We ran transition-state theory on PBEsol with r²SCAN+rVV10's prefactor on a single Cu adatom at a B step (with a triangular microfacet), with Al in every second site of its edge, of Cu(111) (remark: the same calculation in r2SCAN+rVV10 missed its lab check on barriers; the added element's arrangement is assumed; the prefactor is assumed, and may be tenfold off; only a scale, as the barrier is under 3 kT) and found that its Γex per path for step descent at 250 °C is 2.2e+11 s⁻¹ and its Γex per path for step descent at 400 °C is 3.6e+11 s⁻¹.